Simulation summary

Calculations on CoNi₄Cu₅ in P-6m2, no. 187 (+3% biaxial strain in the (0001) plane, other dimensions held) with GGA-PBEsol yield an average nearest-neighbor distance of 2.521 Å, a shortest Cu nearest-neighbour distance of 2.519 Å and a longest Cu bond length in the first coordination shell of 2.543 Å.

Calculations on BaSrTa2O6 in Amm2 (+2.4% uniaxial strain along [100], other dimensions held) with GGA-PBE yield an average nearest-neighbor distance of 2.203 Å, a shortest O nearest-neighbour distance of 2.052 Å and a longest O bond length in the first coordination shell of 2.115 Å.

Calculations on a sheet of NbMoSe3Te with r²SCAN yield an average nearest-neighbor distance of 2.583 Å, a thickness d from the bottommost to the topmost atom of 3.523 Å, a unit-cell parameter a of 3.472 Å, a b-axis lattice constant of 6.002 Å and an avg. NN distance at the Nb site (6 neighbors) of 2.625 Å.

With PBE+D3(BJ), we obtain for SnPtS₄ in P2/m, no. 10 (+1% biaxial strain in the (100) plane, other dimensions held) an average nearest-neighbor distance of 2.438 Å, a shortest Pt nearest-neighbour distance of 2.411 Å and a longest Pt bond length in the first coordination shell of 2.414 Å.

Calculations on EuPbS₂ in R-3m, no. 166 (-4.5% biaxial strain in the (0001) plane, other dimensions held) with GGA-PBE yield an average nearest-neighbor distance of 2.867 Å, a shortest Eu nearest-neighbour distance of 2.842 Å and a longest Eu bond length in the first coordination shell of 2.842 Å.

Calculations on Zn₄SeO₇ in F-43m, no. 216 (on the lattice of Zn4TeO7) with LDA yield an average nearest-neighbor distance of 1.880 Å and an avg. NN distance at the Se site (6 neighbors) of 1.896 Å.

With PBE+D3(BJ), we obtain for InBiNF in P3m1, no. 156 (on the lattice of AuBiNF) an average nearest-neighbor distance of 2.141 Å and an avg. NN distance at the In site (3 neighbors) of 2.108 Å.

With GGA-PBEsol, we obtain for K₃Br₂I in P-6m2, no. 187 (on the lattice of Tl3Br2I) an average nearest-neighbor distance of 3.306 Å and an avg. NN distance at the K site (6 neighbors) of 3.337 Å.